First-principles data

Sr2RuInO6 (space group Fm-3m) (at the lattice parameters of Sr2RuAlO6) was studied in PBEsol, where its net moment equals 0.30 μB/atom.
Within LAK, Ni3O8 (space group R-3) (remark: not the ground state) is found to have a net moment of 0.36 μB/atom.
VCr2Rh9 (space group P-3m1) was studied in PBEsol+SOC, where its net moment equals 0.22 μB/atom.
Co4Ni5PtCu2 (space group I4/mmm) was studied in PBEsol, where its net moment equals 0.84 μB/atom.
Ni3Zn (space group Pm-3m) (on the lattice of Ni3Al) was studied in PBEsol+SOC, where its net moment equals 0.31 μB/atom.
VGeO4 (space group I-4) ([001] axis strained uniaxially by -3%) was studied in HISS, where its net moment equals 0.17 μB/atom.
MgCoGa (space group I4mm) was studied in PBEsol, where its net moment equals 0.15 μB/atom.
Within HSE06, ScRhFeCd (space group F-43m) is found to have a net moment of 0.65 μB/atom.
LaFeF6 (space group Fm-3m) (+0.8% (110) biaxial strain) was studied in PBEsol+U, where its net moment equals 0.62 μB/atom.
Nb2MoCo (space group P4/mmm) was studied in r2SCAN, where its net moment equals 0.33 μB/atom.
Ta2WCo (space group Fm-3m) was studied in AM05, where its net moment equals 0.23 μB/atom.
Within HSE06, GdLuCo2Si2 (space group Imma) is found to have a net moment of 1.26 μB/atom.
BaMnAs (space group P4/nmm) was studied in PBEsol+SOC, where its net moment equals 0.60 μB/atom.
Within r2SCAN+rVV10, VTiMo2Te8 (space group Pmm2) is found to have a net moment of 0.06 μB/atom.
ScZrCoZn (space group P4mm) (+1.5% shear strain between [001] and [100]) was studied in WC, where its net moment equals 0.14 μB/atom.
Within vdW-DF-C09, FeNiP (space group P-62m) (+3.6% shear strain between [11-20] and [0001]) is found to have a net moment of 0.42 μB/atom.
Within HSE06, Li2CrOCl5 (space group Cm) is found to have a net moment of 0.11 μB/atom.
Ni2SiO4 (nickel(II) orthosilicate) (space group Fd-3m) (-1.5% (111) biaxial strain) was studied in PBEsol+SOC, where its net moment equals 0.57 μB/atom.
Within r2SCAN, Co2CuAl2 (space group Cm) is found to have a net moment of 0.58 μB/atom.
PtPdNi4 (space group F-43m) was studied in AM05, where its net moment equals 0.52 μB/atom.
Within r2SCAN, CoCu2In2 (space group P3m1) (at 16 GPa) is found to have a net moment of 0.27 μB/atom.
Within PBEsol, Au2MnGeS4 (space group I-4) is found to have a net moment of 0.00 μB/atom.
Within rev-vdW-DF2, rutile VO2 (space group P42/mnm) (-0.75% biaxial strain in the (110) plane) is found to have a net moment of 0.33 μB/atom.
AlNiPt2 (space group P4/mmm) was studied in vdW-DF-C09, where its net moment equals 0.11 μB/atom.